DFT results

When trigonal Cs<sub>2</sub>RbH<sub>3</sub> (space group P-3m1, no. 164) is calculated with r²SCAN, the bulk elastic modulus is 14 GPa.
We ran r2SCAN+U on Tl2Pb2VO5 (space group P21/m) and found that its bulk elastic modulus is 21 GPa.
We ran r2SCAN+rVV10 on tetragonal CsIn<sub>3</sub>Sb<sub>2</sub>Te<sub>2</sub> (space group I-4m2, no. 119) and found that its bulk elastic modulus is 31 GPa.
We ran r²SCAN on Lu2W3O12 (space group Pbcn) and found that its bulk elastic modulus is 35 GPa.